Computed values

Q: What does PBEsol on HSE06 geometries give for a defect pair of substitutional B on the Si site and substitutional Mg on the Si site in 4H-CSi (4H polytype, charge -2, spin 1/2, on the quasi-cubic site of Si and the quasi-cubic site of Si, about C1 symmetry, nucleus: Si with 4 C at 1.87 to 1.90 Å, 4.36 Å from the atom with the most spin) (remark: the isotropic part lacks core polarization)?
A: The isotropic hyperfine constant a(²⁹Si) is -11.2 MHz and the anisotropic ²⁹Si hyperfine constant b (A∥ = a + 2b) is -2.41 MHz.